First-principles data

[r2SCAN+rVV10] bilayer of HfSSe (S-Hf-Se from the bottom) on GaSe with its upper layer shifted 1/6 of the cell's long diagonal from AbbA AbC stacking, letters read from the bottom, capitals for anions, all layers strained to one lattice, AbbA BcA stacking at 1/3 (remark: not checked against measurements): energy relative to AbbA BcA stacking = 43.19 meV per unit cell, interlayer spacing between the facing atomic planes = 3.505 Å, electrostatic potential step (vacuum above minus below) = -130.9 mV